PBE predicts that ordered Ta0.5Nb0.5P (space group Fmm2) has a D(E) averaged from about 0.4 eV below to about 0.4 eV above EF of 0.246 states/eV per atom and a configurational energy (Pmm2 ordering taken as zero) of 0.369 meV/atom.
PBEsol gives SrRuO3 (space group Pnma) (+2.4% (100) biaxial strain) a D(E) averaged from about 0.4 eV below to about 0.4 eV above EF of 0.841 states/eV per atom, an E_strained − E_unstrained of 10.03 meV/atom and a mean biaxial stress (tension positive) of 5.889 GPa.